compound	symmetry	case	method	remark	result
amorphous phase of InGaZnO$_{4}$ (3 K/ps quench)	-	O atom (bonded to 1 In, 1 Ga and 1 Zn; 3.16 Å from the defect) at an O vacancy holding one H (charge +1; as H on metal; the missing O was bonded to 3 In; nearest metals In at 2.1 Å, In at 2.1 Å, In at 2.2 Å, Zn at 2.9 Å and Ga at 3.4 Å)	HSE06 on r2SCAN geometries	such values missed their lab check; a learned potential made the glass	C_Q(¹⁷O) 4.30 MHz
In$_{2}$O$_{3}$ in the amorphous phase	-	In atom (bonded to 5 O; 3.91 Å from the defect) at an O vacancy (charge +2; the missing O was bonded to 3 In; nearest metals In at 2.4 Å, In at 2.6 Å, In at 2.8 Å, In at 3.8 Å and In at 3.9 Å)	DFT (r2SCAN)	such values missed their lab check, which had only other elements; a learned potential made the glass	¹¹⁵In quadrupolar coupling constant C_Q 239 MHz; EFG asymmetry parameter η 0.62
aqueous cleavage of the Hf-O bond of Hf(OH)3-OSi(OH)3 (a cluster model of a silicate of Hf) by acid hydrolysis with H3O⁺	-	with 3 extra water molecules treated explicitly, 1 mol L⁻¹ etchant, via hydrolysis	ωB97M-V/SMD//B3LYP-D4	this method missed its lab check; the change with temperature is unreliable; the metal has fewer neighbors than in many solids, so may react far more easily than its film; the metal may hold too few waters; ωB97M-V's barriers on metals are below measured ones; forms with a further bridge, which can be much lower, were left out	ΔG‡ at 80 °C (maximum rise in G from the reactants or any prior minimum) 68.0 kJ/mol; log10 k (Eyring, per bond, k in s⁻¹, 80 °C, 1 M etchant) 2.8; ΔG‡ at 160 °C (maximum rise in G from the reactants or any prior minimum) 70.6 kJ/mol; log10 k (Eyring, per bond, k in s⁻¹, 160 °C, 1 M etchant) 4.4
a-In–Ga–Zn–O with cation ratio In:Ga:Zn = 4:1:1	-	O atom (neighbours Ga at 1.87 Å (which has 5 O), In at 2.10 Å (6 O), In at 2.10 Å (5 O); 2.39 Å from the defect) at an O vacancy (charge +2; the missing O was bonded to 3 In and 1 Zn; nearest metals In at 2.4 Å, In at 2.4 Å, In at 2.5 Å, Zn at 2.5 Å and Zn at 3.2 Å)	DFT (r2SCAN)	such values missed their lab check; a learned potential made the glass; the sign means little, as η is near 1	C_Q(¹⁷O) 4.47 MHz; EFG asymmetry parameter η 0.88
the reaction Si2H6* → SiH3SiH2* + H* on Cu(111)	-	-	optB88-vdW//rev-vdW-DF2	the same calculation in rev-vdW-DF2 missed its lab check; it probably has a faster way to split	apparent activation energy relative to the gas-phase reactant -0.64 eV
bromellite (BeO)	-	Co incorporated on the Be sublattice	DD-RSH-CAM	a charge may not be stable; this method missed its lab check	lowest stable defect charge state -3 e
otherwise adsorbate-free Si(001) 2×1 surface with one P atom in the subsurface directly under the adsorption site	-	reaction H* + H* → H2(g) (recombinative desorption) at neighbouring atoms of two dimers in one row (Si-H and Si-H), slab model with a 2.36 nm² lateral cell	HSE06-D3(BJ)//r2SCAN+rVV10	r2SCAN+rVV10 missed its lab check on barriers; a bare dimer is flat rather than buckled in some state; its electronic state is in doubt	activation energy 2.45 eV; barrier for the back reaction of the adsorbed products 0.21 eV
SrTiO$_{3}$–SrZrO$_{3}$ perovskite superlattice with (111) orientation	-	(m, n) = (3, 1) cation planes, stress σ = 0, SG P$\bar{1}$, pc axes a ≤ b ≤ c	r2SCAN+rVV10	this method missed its lab check; omits the quantum motion that keeps real SrTiO3 non-polar	a-axis soft-mode frequency 91 cm⁻¹; b-axis soft-mode frequency 67 cm⁻¹; ω$_{soft}$ (E ∥ c) 67 cm⁻¹; relative weight of the soft mode in the phonon part of the permittivity (E ∥ a) 0.74; relative contribution of the soft mode to the lattice dielectric constant along b 0.80; soft-mode fraction of the ionic dielectric constant along c 0.42
a free-standing (100) film of 5 cation layers cut from monoclinic (P21/c) ZrO2	-	bare	HSE06 on r2SCAN+rVV10 geometries	not checked against measurements; the k-mesh can miss a band edge	IE (higher-E$_{vac}$ face) 8.20 eV; surface ionization potential on the side where the vacuum level lies lower 7.91 eV; electron affinity χ on the side with the higher vacuum level 3.17 eV; electron affinity χ at the face with the lower vacuum level 2.87 eV; calculated electronic band gap (counting any surface states) 5.03 eV
α-cristobalite SiO$_{2}$(101) with single silanols (one OH per surface Si) at 4.9 per nm²	-	reaction O-Mo(NtBu)2(NMe2)* + H → O-Mo(NtBu)2(NMeCH2)* + H2 (hydrogen abstraction by a radical; following O-H* + Mo(NtBu)2(NMe2)2 → O-Mo(NtBu)2(NMe2)* + HNMe2; the grafted Mo is bonded to one O of the surface), slab model with a 1.63 nm² lateral cell	ωB97M-V//r2SCAN+rVV10	not checked against measurements	E$_{ads}$ before reaction (negative = bound) 0.15 eV; reaction energy with both reactants and products at infinite separation -0.72 eV; E(adsorbed products) − E(separated reactants), before desorption -0.79 eV; E$_{des}$ of the gaseous product 0.08 eV
first intermediate in the aqueous cleavage of the Si-N bond of Si(NH2)(OH)2-NH2 (a cluster model of silicon nitride) by F⁻	-	3 further explicit waters, etchant at 1 mol/L, associative path; at this point: adduct	ωB97M-V/SMD//B3LYP-D4	-	Wiberg bond order between the central Si and the leaving N 0.72; partial charge on the central Si from IAO population analysis 1.83 e; intrinsic atomic orbital (IAO) charge of the departing nitrogen -1.01 e; bond order (Wiberg) of the new Si–F linkage 0.44
VSi$_{2}$	P6$_{2}$22, hexagonal	randomly distributed Si vacancies, defect-to-lattice-site ratio 12.2:100, corresponding to 18% of the silicon positions	DFT-PBEsol	the lattice partly rebuilt itself on relaxing; a cell changed shape, which a film might not allow	typical V–V nearest-neighbor distance 2.91 angstrom; typical interatomic distance from vanadium to the closest silicon atom 2.43 angstrom; typical Si–Si nearest-neighbor distance 2.44 angstrom
Ga-Zn-O in the amorphous phase (Ga:Zn at. ratio 5:1)	-	O atom (bonded to 4 Ga; 3.26 Å from the defect) at interstitial H (charge +1; as a hydroxyl; nearest metals Ga at 2.5 Å, Ga at 2.5 Å, Zn at 2.5 Å, Zn at 2.5 Å and Ga at 2.6 Å)	HSE06 on r2SCAN geometries	such values missed their lab check; a learned potential made the glass; includes a lasting rearrangement of the glass	C_Q(¹⁷O) -2.22 MHz
amorphous In-Ga-Zn oxide (In:Ga:Zn = 1:3:6)	-	Zn atom (neighbours O at 1.90, 1.93, 2.10 and 2.19 Å; nearest metal Zn at 2.66 Å; 3.9 Å from the defect) at interstitial H (charge +1; as a hydroxyl; nearest metals Zn at 2.5 Å, In at 2.5 Å, Zn at 2.8 Å, In at 2.8 Å and Zn at 2.8 Å)	LAK ΔSCF on r2SCAN geometries	not checked against measurements; a learned potential made the glass; without the cell's charged background, about 0.2 eV higher per unit of positive charge	XPS chemical shift ΔE$_{b}$ of the Zn 2p level relative to its mean in the defect-free film 0.62 eV
wurtzite CdS	P6$_{3}$mc, hexagonal	H incorporated on the S sublattice	r2SCAN+rVV10 with HSE06 band edges	this method missed its lab check	most positive stable charge state 1 e; lowest stable defect charge state -1 e
antipolar Pbca HfO$_{2}$ (001) slab in vacuum (6 cation layers)	-	indexed using lattice parameters 10.0, 5.2 and 5.0 Å, applied biaxial strain of -3%, nothing adsorbed	r2SCAN+rVV10	not checked against measurements	γ$_{surf}$ (mean of both faces, relative to the equally strained crystal) 2.25 J/m^2; total energy referenced to the zero-strain bulk monoclinic phase (space group P21/c) 696.8 meV per cation; total energy of the uncleaved crystal at matching strain relative to that of undeformed monoclinic bulk (space group P21/c) 124.4 meV per cation; abs(E$_{vac}$(top face) − E$_{vac}$(bottom face)) 0.00 eV
reaction Ru(Me-amd)2(CO)2* → Ru(Me-amd)2(CO)* + CO* on Ru(0001)	-	Me-amd: N,N'-dimethylacetamidinate	harmonic transition-state theory on rev-vdW-DF2	this method missed its lab check on barriers	log10 of the rate constant of the forward reaction in s⁻¹ at 200 °C 7.8; log10 of the rate constant of the forward reaction in s⁻¹ at 300 °C 8.6; log10 of the rate constant of the forward reaction in s⁻¹ at 400 °C 9.1; 300 °C reverse rate constant per site at unit coverages, log10(k/s⁻¹) -2.7; log10 of the probability of reaction per surface impingement from the gas at 300 °C 0.0
reaction Zr(MeCp)* → Zr(cyclo[C(CH2)CHCHCHCH])* + H* on Si-terminated ZrSi2(021) (axes c < a < b)	-	-	harmonic transition-state theory on rev-vdW-DF2	this method missed its lab check on barriers; the barrier may be too low, as DFT didn't follow the whole path	log10 of the rate constant of the forward reaction in s⁻¹ at 200 °C 1.3; log10 of the rate constant of the forward reaction in s⁻¹ at 300 °C 3.3; log10 of the rate constant of the forward reaction in s⁻¹ at 400 °C 4.7; 300 °C reverse rate constant per site at unit coverages, log10(k/s⁻¹) 2.5
an isolated pair of neutral C and W atoms	-	lowest electronic state found, head-on collision, by centre-of-mass energy	scalar-relativistic r2SCAN	not checked against measurements	classical turning point at 300 eV 0.639 angstrom; classical turning point at 1000 eV 0.4387 angstrom; classical turning point at 3000 eV 0.2916 angstrom
Mn at the coincidence interface of Cu(111) with bcc Ta(110)	-	interfacial solute density of one atom per 0.78 nm², 14:10 surface cells in coincidence at 10.2°, tantalum layer strained by 3.1% and -2.7%	DFT (r2SCAN)	not checked against measurements; an idealized interface, with no sites tried inside the Ta	min E$_{seg}$ vs. substitutional solute in bulk Cu (E$_{seg}$ < 0: segregation favored) -0.10 eV
SiGe (F-43m) with Sb on 3.7% of the Si sites (8.7×10²⁰ cm⁻³)	-	ordered alloy, periodic array of neutral dopants, at the undoped r2SCAN lattice, no spin-orbit coupling	HSE06 on r2SCAN geometries	this method missed its lab check	calculated electron-induced band gap change in the pristine host (jellium model, equal carrier density) -0.036 eV; Drude effective mass of the pure host with as many conduction electrons on a homogeneous positive background 0.361 m_e; unscreened plasma energy ħω_p of the undoped host at the same electron density in jellium 1.82 eV
amorphous In-Zn oxide (In:Zn = 5:1)	-	In atom (neighbours O at 2.07, 2.10, 2.20, 2.22 and 2.23 Å; H at 2.11 Å; nearest metal Zn at 2.96 Å; 2.07 Å from the defect) at an O vacancy holding two H (charge +1; as two H on metals; the missing O was bonded to 3 In; nearest metals In at 2.1 Å, In at 2.1 Å, In at 2.2 Å, Zn at 3.3 Å and Zn at 3.4 Å)	HSE06 on r2SCAN geometries	a learned potential made the glass; the structure isn't a minimum in HSE06; this method's Ga and In couplings were 30 to 70% too small in two measured radicals; the isotropic part lacks core polarization; this form is never the stable one in HSE06	¹¹⁵In Fermi contact hyperfine coupling -41.2 MHz; ¹¹⁵In hyperfine interaction along the principal axis of weakest coupling -39.2 MHz; A$_{mid}$(¹¹⁵In) (hyperfine principal value of intermediate magnitude) -40.9 MHz; ¹¹⁵In HFCC (largest-magnitude principal component) -43.4 MHz
diamond cubic Si	Fd-3m	As on Si's site next to Pt on Si's site, charge -1, spin 1, about C3v symmetry, nucleus: Si with 4 Si at 2.36 Å, 5.93 Å from the atom with the most spin, mean of 6 alike	PBEsol on HSE06 geometries	the ground state is unsure; sensitive to the k-mesh; the isotropic part lacks core polarization	Si-29 contact hyperfine constant -24.4 MHz; ²⁹Si dipolar hyperfine coupling T (A∥ = a$_{iso}$ + 2T) -1.37 MHz
amorphous Ga-Zn oxide (Ga:Zn = 1:2)	-	O atom (bonded to 4 Zn at 1.95 to 2.02 Å), defect-free, quenched sample 2	HSE06 on r2SCAN geometries	such values missed their lab check; a learned potential made the glass	C_Q(¹⁷O) 4.10 MHz
the gas-phase dissociation Ge(OH)⁺ → Ge + OH⁺	-	-	ωB97M-V//ωB97X-D3(BJ)	not checked against measurements; an atom's spin-orbit lowering may be too small	dissociation energy at 0 K 10.41 eV
2H-stacked MoSe$_{2}$ (P63/mmc) in which tantalum substitutes for 4.17% of the molybdenum atoms (impurity density 6.7×10²⁰ cm⁻³)	-	layered bulk, neutral dopants in a periodic supercell, undoped r2SCAN+rVV10 lattice parameters, without SOC	r2SCAN on r2SCAN+rVV10 geometries	the same calculation in HSE06 missed its lab check	calculated Δ(E$_{C}$ − E$_{V}$) on doping for the host-like band edges -0.027 eV
polar orthorhombic (Pca21) HfO2 with Ta on 6.25% of the cation sites and N on 3.12% of the anion sites	-	stress-free, one quasi-random Hf30Ta2O62N2 cell, uniform polarization reversal with the polar and spacer layers swapping roles	DFT (LDA)	not checked against measurements	ferroelectric switching energy barrier 127.4 meV per formula unit; relative energy of the reversed state (initial state = 0, dopants not redistributed) 10.3 meV per formula unit; c-axis spontaneous polarization, half the polarization change on switching 57.9 μC cm⁻²
the gas-phase reaction PtCl2 → PtCl + Cl	-	-	ωB97M-V//PBE0-D3(BJ)	not checked against measurements; spin-orbit coupling is treated only roughly; the program warned about an electronic state	reaction enthalpy at 298 K 326.2 kJ/mol
SF$_{4}$/α-Al$_{2}$O$_{3}$(0001) adsorption system, fluorinated surface with 15.3 bridging fluorine atoms/nm²	-	0.73 intact molecules per nm²	r2SCAN+rVV10	-	total Bader charge summed over the adsorbate atoms, net of nuclear charge 0.00 e; ΔE$_{vac}$ on adsorption 0.13 eV
Nb	Im-3m	Os on Nb's site at the coherent twin boundary on (112), after sliding sideways from the ideal structure	RPBE on r2SCAN geometries	not checked against measurements	segregation energy at the site closest to the fault plane (negative = bound) 0.224 eV; minimum segregation energy among sites near the fault, negative if attractive 0.088 eV
single Mg atom on freestanding 1T-ZrS$_{2}$ monolayer with one S vacancy in the top S layer	-	adsorption minimum, atom coming from beneath the sheet	r2SCAN+rVV10	-	Bader effective charge of Mg, positive for electron loss 1.68 e; Hirshfeld magnetic moment of Mg 0.01 μ_B; total spin moment M$_{tot}$ 2 μ_B; shortest Mg-S distance 2.34 angstrom
gaseous B(allyl)Cl2	-	name: (allyl)dichloroborane	ωB97M-V//ωB97X-D3(BJ)	not checked against measurements	IP_vert 9.76 eV; adiabatic ionization energy (AIE) 9.28 eV; adiabatic electron affinity 0.37 eV; vertical photodetachment energy of the anion 2.61 eV